crystal & symmetry & system & functional & remark & result \\
\hline
HfZrPtS6 & P3m1 & neutral sulfur vacancy (V_{S}) (site 3 of 6), relative to the pure elements, supercell of 36 atoms & rVV10 & doubtful: the cell isn't fully relaxed & formation energy E_f 3.86 eV \\
Co5Te6 & R-3 & (10-11) facet, 16.2 Å thick film & r²SCAN & - & surface energy σ 0.60 J/m² \\
ordered Hf0.5Ti2.5N2 & P-1 & neutral titanium vacancy (V_{Ti}) (site 3 of 3), relative to the pure elements, supercell of 30 atoms & r²SCAN+SOC & doubtful: it includes the strain energy of another functional's geometry & formation energy E_f 3.25 eV \\
AlB2-type ZrB2 & P6/mmm & Co substituting for Zr, 1 in 8 & LDA & - & substitution energy 4.84 eV \\
Y2CoPtC & P4/mmm & Cu substituting for Co, 1 in 6 & r²SCAN & - & cell length a 4.955 angstrom; unit-cell parameter c 3.583 angstrom; doped-site bond distance d_avg, averaged over the 2 nearest neighbours 1.845 angstrom; relative change in volume per atom 0.551 % \\
Zr2Ta3C5 & R-3m & - & PET-OMAD-S (machine-learned potential) & - & C44 204.7 GPa; Poisson's ratio νH in the Hill approximation 0.244 \\
SrIr2Si2 & Fmmm & - & r²SCAN & - & mean density of states in a window of roughly ±0.4 eV centred on EF 0.257 states/eV per atom \\
CdPd3O4 & Pm-3n & neutral cadmium interstitial (Cd_{i}), relative to the pure elements, supercell of 32 atoms & OFR2 & doubtful: it includes the strain energy of another functional's geometry & formation energy E_f 4.40 eV \\
AuCu2In4 & C2/m & - & PBEsol & - & incompressibility 81 GPa \\
NiGaF6 & R-3 & (10-10) facet, 7.1 Å thick film & PBEsol & - & IP 8.65 eV \\
Ba3Pd7In2 & C2/m & - & PBEsol & doubtful: it relaxed to a cell whose proportions differ from the given one's by over 8% & atomic volume 21.1 Å³ per atom \\
Ba2MnNiAs2N & P1 & - & MACE-MPA-0 (machine-learned potential) & - & atomic volume 21.6 Å³ per atom \\